Computed values

Task: estimate the HSE06+D3(BJ) result for C8H6F3NO in P-1 (at 3 GPa).
Answer: calculated bandgap energy 4.23 eV

Task: estimate the r2SCAN meta-GGA result for Ta4CoAl3 in Cm.
Answer: calculated bandgap energy 0.00 eV

Task: estimate the HSE06 hybrid DFT result for Ga5N3O3 in Pmm2 (on the lattice of Al5N3O3).
Answer: calculated bandgap energy 3.54 eV

Task: estimate the HSE06 hybrid DFT result for FeCo3Pt in P21/m (at 12 GPa).
Answer: calculated bandgap energy 0.00 eV

Task: estimate the HSE06 hybrid DFT result for NbSiC2 in R3m (in the TiSiC2 lattice).
Answer: calculated bandgap energy 0.00 eV

Q: What does HSE06 hybrid DFT give for GaAl4BAs6 in P3m1?
A: The calculated bandgap energy is 0.91 eV.

Task: estimate the HSE06 hybrid DFT result for NbMoAs4 in P2/m (+0.75% shear strain between [010] and [001]).
Answer: calculated bandgap energy 0.00 eV

Q: What does GGA-PBEsol give for SrHfFe4Ge4 in C2/m?
A: The calculated bandgap energy is 0.00 eV.